Simulation summary

With HISS, we obtain for platinum-site vanadium in CaF2-type platinum dialuminide (1 in every 8 substituted) a mean density of states in a window of roughly ±0.4 eV centred on E_F of 0.316 states/eV per atom, a spin polarisation near the Fermi level of 1.51 %, a total magnetic moment per cell of 4.624 Bohr magnetons and a maximum spin magnetic moment on a single atom of 3.304 Bohr magnetons. Calculations on Pt₂B [P6₃/mmc, hexagonal] with DFT (r2SCAN) yield a mean density of states in a window of roughly ±0.4 eV centred on E_F of 0.484 states/eV per atom.